Calculated properties

Formula  Space group  Case  measured  Theory  Result
In2NbO5  Cmm2  -  -  r2SCAN  theoretical density 5.20 g/cm3; E_compound − E_competing phases 119 meV/atom; energy of cohesion 5.33 eV/atom
Nb2SeS2  C222_1  -  -  r2SCAN+rVV10  theoretical density 5.72 g/cm3; E_compound − E_competing phases 4 meV/atom
ZnSn2SiO5  I4mm  -  -  r2SCAN+rVV10  theoretical density 5.92 g/cm3; E_compound − E_competing phases 277 meV/atom; energy of cohesion 4.85 eV/atom
SrMnN2  P4/nmm  -  -  r2SCAN  theoretical density 5.31 g/cm3; energy of cohesion 4.41 eV/atom; N(EF) 0.208 per eV per atom
Ti5Fe4Ru  P4/m  -  -  r2SCAN  theoretical density 7.17 g/cm3; E_compound − E_competing phases 11 meV/atom; energy of cohesion 5.18 eV/atom; N(EF) 0.21 per eV per atom
PtGe3  R-3m  -  -  r2SCAN  theoretical density 8.65 g/cm3; E_compound − E_competing phases 46 meV/atom; energy of cohesion 4.54 eV/atom; N(EF) 0.20 per eV per atom
BaLaMnF7  P2_1/c  -  -  r2SCAN+U  theoretical density 5.30 g/cm3; E_compound − E_competing phases 17 meV/atom
Sr2S  P-3m1  no spin  -  r2SCAN  theoretical density 3.08 g/cm3; energy of cohesion 3.78 eV/atom; N(EF) 0.574 per eV per atom
ZrNb3Fe6Ga2  P3m1  -  -  r2SCAN  theoretical density 8.23 g/cm3; E_compound − E_competing phases 26 meV/atom; energy of cohesion 5.11 eV/atom; N(EF) 0.81 per eV per atom
trititanium pentoxide (Ti3O5)  Cc  -  Ti3O5 (monoclinic, C2/m): density 4.24 g/cm³ (X-ray density)  r2SCAN+U  theoretical density 4.25 g/cm3; E_compound − E_competing phases -8 meV/atom
Mn4RhAl  Amm2  -  -  r2SCAN  theoretical density 6.87 g/cm3; E_compound − E_competing phases 63 meV/atom; energy of cohesion 3.98 eV/atom; N(EF) 0.51 per eV per atom
In2SiTe5  P-3m1  -  -  r2SCAN+rVV10  theoretical density 5.73 g/cm3; E_compound − E_competing phases 192 meV/atom; energy of cohesion 2.96 eV/atom; N(EF) 0.42 per eV per atom
La2TbTiO6  P-62m  -  -  r2SCAN+U  theoretical density 6.07 g/cm3; E_compound − E_competing phases 65 meV/atom
Y2Rh3AuZn2  P4/mmm  -  -  r2SCAN+rVV10  theoretical density 9.93 g/cm3; E_compound − E_competing phases 110 meV/atom; energy of cohesion 4.77 eV/atom; N(EF) 0.37 per eV per atom
Sr2LaYFe2Al2O11  P4/mmm  -  -  r2SCAN+U  theoretical density 5.44 g/cm3; E_compound − E_competing phases 78 meV/atom
CaAg2WS4  P1  -  -  r2SCAN  theoretical density 5.22 g/cm3; E_compound − E_competing phases 65 meV/atom; energy of cohesion 4.39 eV/atom
sodium iron arsenide (NaFeAs)  P4/nmm  -  -  r2SCAN  theoretical density 4.51 g/cm3; energy of cohesion 3.28 eV/atom
ScPdAuGa  F-43m  -  -  revTPSS  theoretical density 10.54 g/cm3; N(EF) 0.47 per eV per atom
Ni3TiO5  C2/m  -  -  r2SCAN+U  theoretical density 5.54 g/cm3; E_compound − E_competing phases 76 meV/atom
NiZrN2  I4_1/amd  -  -  r2SCAN  theoretical density 6.85 g/cm3; energy of cohesion 5.93 eV/atom
Cr2SnTe5  P21/m  -  -  r2SCAN+rVV10  theoretical density 6.59 g/cm3; E_compound − E_competing phases 70 meV/atom; energy of cohesion 3.23 eV/atom; N(EF) 0.16 per eV per atom
FeRhO2(SO4)  P-1  -  -  r2SCAN+U+rVV10  theoretical density 4.94 g/cm3; E_compound − E_competing phases 28 meV/atom; N(EF) 0.08 per eV per atom
Co2BPSe6  P-31m  -  -  r2SCAN+rVV10  theoretical density 5.93 g/cm3; E_compound − E_competing phases 123 meV/atom; energy of cohesion 3.80 eV/atom; N(EF) 0.10 per eV per atom
Sc2Mn5  P-1  -  -  r2SCAN  theoretical density 5.23 g/cm3; E_compound − E_competing phases 41 meV/atom; energy of cohesion 3.54 eV/atom; N(EF) 0.84 per eV per atom